Calculated properties

crystal, space group, functional, interband imaginary permittivity ε″ at 0.5 eV, interband imaginary permittivity ε″ at 0.75 eV, interband imaginary permittivity ε″ at 1 eV, interband imaginary permittivity ε″ at 1.25 eV, interband imaginary permittivity ε″ at 1.5 eV, interband imaginary permittivity ε″ at 2 eV
Ti6MnRu5, Immm, DFT (r2SCAN), 17, 11, 6.1, 11, 22, 39